At the DFT (r2SCAN) level, MoIrPt (Imm2) shows an EFG asymmetry (Mo) of 0.33, a zz component of the Ir electric-field-gradient tensor in its principal axis system of 6.70 ×10²¹ V/m² and an EFG asymmetry (Ir) of 0.31. According to DFT (r2SCAN), La4Pt (I4/m, No. 87) has an EFG asymmetry (La) of 0.25, a zz component of the Pt electric-field-gradient tensor in its principal axis system of 9.58 ×10²¹ V/m² and an EFG asymmetry (Pt) of 0.00. At the DFT (r2SCAN) level, LaYPt2 (Amm2, No. 38) shows an EFG asymmetry (La) of 0.00. At the DFT (r2SCAN) level, La2Ir4Ga3Ge (P-4m2, No. 115) shows an EFG asymmetry (La) of 0.13. According to DFT (r2SCAN), BaLa (P4/nmm) has an EFG asymmetry (Ba) of 0.00 and an EFG asymmetry (La) of 0.00. At the r²SCAN+U level, CaVO3 (C2/c, No. 15) shows an EFG asymmetry (Ca) of 0.63 and an EFG asymmetry (V) of 0.68. According to DFT (r2SCAN), Cu2AgAu2Al2 (C2/m, No. 12) has an EFG asymmetry (Ag) of 0.14. According to DFT (r2SCAN), PaIrS4 (Cccm, No. 66) has an EFG asymmetry (Pa) of 0.69, a zz component of the Ir electric-field-gradient tensor in its principal axis system of -5.89 ×10²¹ V/m², an EFG asymmetry (Ir) of 0.51, an Ir NQCC (absolute value) of 116 MHz and a highest-frequency Ir NQR line of 60.6 MHz. At the DFT (r2SCAN) level, Mg8RuPt2 (Immm, No. 71) shows an EFG asymmetry (Ru) of 0.27, a zz component of the Pt electric-field-gradient tensor in its principal axis system of 9.76 ×10²¹ V/m² and an EFG asymmetry (Pt) of 0.91. According to DFT (r2SCAN), MnIr6Ga5 (Immm, No. 71) has an EFG asymmetry (Mn) of 0.29. At the DFT (r2SCAN) level, Np2Au3Al4Si2 (Cmmm, No. 65) shows an EFG asymmetry (Si) of 0.09. At the DFT (r2SCAN) level, PdPt2B (Imma, No. 74) shows an EFG asymmetry (B) of 0.36. At the DFT (r2SCAN) level, La3Pt2Ga3 (P-62m, No. 189) shows an EFG asymmetry (La) of 0.22, a zz component of the Pt electric-field-gradient tensor in its principal axis system of 30.9 ×10²¹ V/m² and an EFG asymmetry (Pt) of 0.00. According to DFT (r2SCAN), Nb2FeCoIr2Zn2 (P-4m2, No. 115) has an EFG asymmetry (Fe) of 0.40. According to DFT (r2SCAN), HfPd2Pt (Cmcm, No. 63) has an EFG asymmetry (Hf) of 0.20. According to DFT (r2SCAN), Mg2CoIr5B2 (P4/mbm, No. 127) has an EFG asymmetry (B) of 0.01. At the DFT (r2SCAN) level, TiTaPt2 (Cmmm) shows an EFG asymmetry (Ta) of 0.46. At the DFT (r2SCAN) level, La2NiPt4Sb3 (P-4m2) shows an EFG asymmetry (Ni) of 0.21.